DFT results

Calculations on C7H4Cl2O (P2_1) ((001) plane strained biaxially by -1.5%) with HSE06+D3 yield a CBM effective mass of 3.37 mₑ. With r2SCAN+rVV10, we obtain for high-temperature La2WO6 ((001) plane strained biaxially by -1.5%) a CBM effective mass of 1.46 mₑ. Calculations on C16H11N3 (P-1) (P = 3 GPa) with r2SCAN+D3(BJ) yield a CBM effective mass of 3.88 mₑ. Calculations on CdZn4S2Te3 (Cm) with PBEsol yield a CBM effective mass of 0.10 mₑ. With PBEsol, we obtain for In6WO12 (R-3) (+3.6% uniaxial strain along [0001], other dimensions held) a CBM effective mass of 0.22 mₑ. Calculations on VNO2F6 (Cmmm) with LDA+U (remark: doubtful: it relaxed to a cell whose proportions differ from the given one's by over 8%) yield a CBM effective mass of 7.67 mₑ. With r2SCAN+D3(BJ), we obtain for Ge2H6O2S (Cmcm) a CBM effective mass of 0.78 mₑ. With HSE06, we obtain for zircon-type LuVO4 ((001) plane strained biaxially by -1.5%) a CBM effective mass of 1.08 mₑ.